Simulation summary

compound; symmetry; system; method; result
potassium monouranate (K2UO4); I4/mmm; neutral vacancy on the oxygen sublattice (VO) (2-fold site), supercell size: 35 atoms, reference: pure elements; DFT-PBEsol; formation energy E_f 4.8 eV
LaCo2Pt2Si; Cmmm; -; PBEsol+SOC; net spin moment 0.3 μB/atom
Co2Ni2Cu3; R3m; iron on the nickel site (FeNi) (site 1 of 2), x_Fe = 25%; DFT-PBEsol; "density of states within about 0.4 eV of the Fermi energy 0.853 states/eV per atom; spin polarisation in the vicinity of the Fermi level -46.89 %; net spin magnetic moment per cell 10.35 Bohr magnetons; maximum atom-resolved spin moment 2.455 Bohr magnetons"
WMoRu4Ir2; Amm2; neutral vacancy on the molybdenum sublattice (VMo), supercell size: 32 atoms, reference: pure elements; MACE-MPA-0 (machine-learned potential); formation energy E_f 3.3 eV